Calculated properties

When monoclinic FeSbTe in #14 is calculated with HSE, the calculated smallest direct gap is 1.080 eV.

When trigonal Sn₃Ta₂S₃Se₇ in #156 is calculated with rev-vdW-DF2, the density of states within about 0.4 eV of the Fermi level is 0.316 states/eV per atom.

We ran r²SCAN on trigonal Ni₂MgSrSi₂ in #164 and found that its energy of formation is -0.51 eV/atom.

We ran GGA-PBEsol on AgIn3Sb3 in I4mm (at 6 GPa) and found that its change in volume is -8.193 %.

We ran LDA on monoclinic HgCd₂Mg₃Te₆ in #8 (+3% strain along [100], no Poisson relaxation) and found that its calculated band gap is 0.85 eV.

When trigonal Zn₂CdPbSe₄ in #156 is calculated with SCAN, the volume is 27.5 Å³/atom.

We ran GGA-PBEsol on ScInBr6 in Fm-3m and found that its lowest optical phonon at the zone centre (negative if imaginary) is -47.25 cm⁻¹ and its birefringence (extraordinary less ordinary index) is 0.000.

When triclinic C₁₈H₁₂N₄ in #2 (biaxially strained by +3% in the (001) plane) is calculated with HSE06+D3, the longest distance from H to its first shell of neighbours is 1.094 Å.